Computed values

| Crystal | Symmetry | System | Method | Work function φ [eV] |
|---|---|---|---|---|
| Pd6B(110) | C2/c, #15 | - | r²SCAN+rVV10 | 4.61 |
| RbCa2Au4(001) | Immm, #71 | - | DFT-r2SCAN | 1.64 |
| Hf7N | P63/mmc | (11-20) surface | DFT-r2SCAN | 3.19 |
| Zr2Cu2Zn15 | R-3m | (11-20) surface | DFT-r2SCAN | 4.28 |
| Ca2Ag17(10-10) | R-3m, #166 | - | DFT-r2SCAN | 3.83 |
| half-Heusler HfIrBi(110) | F-43m, #216 | - | DFT-r2SCAN | 4.03 |
| Ba2Ga(011) | Pnma, #62 | - | r²SCAN+rVV10 | 2.21 |
| NiPtSi2(11-1) | P2_1/m, #11 | non-spin-polarized | DFT-r2SCAN | 4.90 |
| TbCu4Cd(110) | F-43m, #216 | - | DFT-r2SCAN | 4.18 |
| Pd2HfGa(10-12) | P6_3/mmc, #194 | - | DFT-PBEsol | 4.19 |
| LiTa2S4(0001) | P-3m1, #164 | - | r²SCAN+rVV10 | 5.92 |
| Ta2BSe2(0001) | R-3m, #166 | - | r²SCAN+rVV10 | 5.80 |